{"compound": "hexagonal YCo3Sn2", "space_group": "P6/mmm", "method": "r2SCAN", "unscreened free-electron (Drude) plasma energy [eV]": 2.74, "smallest principal value of unscreened ħω_p [eV]": 2.36, "lowest plasmon energy [eV]": 14.98, "solar absorptance of an opaque sample [%]": 46, "T_lum (film thickness 10 nm) [%]": 27, "spectral extent of optical hyperbolicity [eV]": 0.00}
{"compound": "rhombohedral Ca3Pd8Cu", "space_group": "R3m", "method": "r2SCAN", "unscreened free-electron (Drude) plasma energy [eV]": 3.53, "smallest principal value of unscreened ħω_p [eV]": 3.22, "lowest plasmon energy [eV]": 9.14, "plasmonic figure of merit −ε′/ε″ at 633 nm": 0.48, "solar absorptance of an opaque sample [%]": 37, "T_lum (film thickness 10 nm) [%]": 32}
{"compound": "cubic Mg2Pd21P6", "space_group": "Fm-3m", "method": "r2SCAN", "unscreened free-electron (Drude) plasma energy [eV]": 2.62, "lowest plasmon energy [eV]": 16.93, "plasmonic figure of merit −ε′/ε″ at 633 nm": 0.32, "solar absorptance of an opaque sample [%]": 41, "T_lum (film thickness 10 nm) [%]": 28, "⟨ε_2^inter⟩ (800–2500 nm)": 43}
{"compound": "tetragonal Pt6CuGa2", "space_group": "P42/mnm", "method": "r2SCAN", "unscreened free-electron (Drude) plasma energy [eV]": 4.12, "smallest principal value of unscreened ħω_p [eV]": 3.91, "plasmonic figure of merit −ε′/ε″ at 633 nm": 0.42, "solar absorptance of an opaque sample [%]": 35, "T_lum (film thickness 10 nm) [%]": 23, "spectral extent of optical hyperbolicity [eV]": 0.00}
{"compound": "orthorhombic YRhGa2", "space_group": "Cmcm", "method": "r2SCAN", "unscreened free-electron (Drude) plasma energy [eV]": 4.79, "smallest principal value of unscreened ħω_p [eV]": 4.48, "lowest plasmon energy [eV]": 14.62, "plasmonic figure of merit −ε′/ε″ at 633 nm": 0.12, "solar absorptance of an opaque sample [%]": 42, "T_lum (film thickness 10 nm) [%]": 32}
{"compound": "Ba2CuAsP", "space_group": "Pmmn", "method": "r2SCAN+rVV10", "unscreened free-electron (Drude) plasma energy [eV]": 2.31, "smallest principal value of unscreened ħω_p [eV]": 0.98, "lowest plasmon energy [eV]": 1.37, "spectral width of the transmission window above the plasmon [eV]": 0.00, "solar absorptance of an opaque sample [%]": 66, "T_lum (film thickness 10 nm) [%]": 51}
{"compound": "tetragonal Mg3Ag2", "space_group": "I4/mmm", "method": "r2SCAN", "unscreened free-electron (Drude) plasma energy [eV]": 7.78, "lowest plasmon energy [eV]": 9.11, "plasmonic figure of merit −ε′/ε″ at 633 nm": 0.94, "solar absorptance of an opaque sample [%]": 21, "T_lum (film thickness 10 nm) [%]": 20, "spectral extent of optical hyperbolicity [eV]": 0.00}
{"compound": "triclinic Ag3Al7", "space_group": "P-1", "method": "r2SCAN", "unscreened free-electron (Drude) plasma energy [eV]": 8.24, "smallest principal value of unscreened ħω_p [eV]": 7.35, "lowest plasmon energy [eV]": 15.05, "plasmonic figure of merit −ε′/ε″ at 633 nm": 1.2, "solar absorptance of an opaque sample [%]": 17, "T_lum (film thickness 10 nm) [%]": 13}
{"compound": "orthorhombic Mg14AlSn", "space_group": "Amm2", "method": "r2SCAN", "unscreened free-electron (Drude) plasma energy [eV]": 5.70, "smallest principal value of unscreened ħω_p [eV]": 5.64, "lowest plasmon energy [eV]": 11.54, "plasmonic figure of merit −ε′/ε″ at 633 nm": 2.4, "solar absorptance of an opaque sample [%]": 12, "T_lum (film thickness 10 nm) [%]": 20}
{"compound": "tetragonal CsInGe", "space_group": "P4/nmm", "method": "r2SCAN", "unscreened free-electron (Drude) plasma energy [eV]": 2.81, "smallest principal value of unscreened ħω_p [eV]": 0.45, "lowest plasmon energy [eV]": 8.73, "solar absorptance of an opaque sample [%]": 56, "T_lum (film thickness 10 nm) [%]": 25, "spectral extent of optical hyperbolicity [eV]": 0.22}
{"compound": "hexagonal CaRh3Ga2", "space_group": "P6/mmm", "method": "r2SCAN", "unscreened free-electron (Drude) plasma energy [eV]": 5.32, "smallest principal value of unscreened ħω_p [eV]": 3.49, "lowest plasmon energy [eV]": 12.02, "plasmonic figure of merit −ε′/ε″ at 633 nm": 0.59, "solar absorptance of an opaque sample [%]": 34, "T_lum (film thickness 10 nm) [%]": 31}
{"compound": "CsCl-type ScAg", "method": "r2SCAN", "unscreened free-electron (Drude) plasma energy [eV]": 5.38, "lowest plasmon energy [eV]": 3.92, "spectral width of the transmission window above the plasmon [eV]": 0.00, "plasmonic figure of merit −ε′/ε″ at 633 nm": 0.32, "solar absorptance of an opaque sample [%]": 42, "T_lum (film thickness 10 nm) [%]": 52}